Bi4S3Te3 (C2/m), sheet, 1 layer
functional: PBE+D3(BJ)
cleaving energy: 0.35 J/m^2